## aqueous H$_{2}$O$_{2}$ oxidation of the Si–H bond in the SiGeSn model cluster Si(SiH$_{3}$)(SnH$_{3}$)(OH)–H, 3 extra explicit waters, c(etchant) = 1 mol/L, oxidation in one step
r2SCAN-D4/SMD//B3LYP-D4 results
remark: this method missed its lab check
Gibbs free energy of association of the separated reactants into the reactant complex at 25 °C: 16.9 kJ mol⁻¹
G$_{TS}$ − ΣG(isolated reactants) (25 °C, Si-O and H-O formed, Si-H and O-O cleaved, 3 H transferred): 81.9 kJ mol⁻¹
Gibbs energy ΔG of the post-reactive complex relative to the reactants at infinite separation (25 °C): -421.7 kJ mol⁻¹

## Pca2₁ HfO$_{2}$ with 12.5% Ti on the cation sites, (111) film, -2% biaxial strain, Hf$_{28}$Ti$_{4}$O$_{64}$ SQS cell, single domain, axis 1 = long axis, axis 3 ∥ P (fluorite reference)
DFT-PBEsol results
remark: not checked against measurements
stiffness matrix element C44: 88 GPa
stiffness matrix element C55: 97 GPa
stiffness matrix element C66: 138 GPa

## reaction Ta((CH3)3CN)(N(CH3)2)3* → Ta(N(CH3)2)3* + (CH3)3CN* on Al-terminated Al3Ta(110)
r2SCAN+rVV10//rev-vdW-DF2 results
remark: this method puts whole depositions too far uphill
reaction energy E$_{rxn}$, non-interacting separate adsorbates: -0.13 eV

## lutetium-doped wurtzite GaN (33.3% of cation sites), (0001) thin film under -3% biaxial strain, one quasirandom Ga$_{32}$Lu$_{16}$N$_{48}$ supercell, monodomain state
DFT-PBEsol results
remark: the same calculation in r2SCAN+rVV10 missed its lab check
effective thin-film piezoelectric coefficient d$_{33}$,f (substrate-clamped, along the surface normal): 3.06 pm/V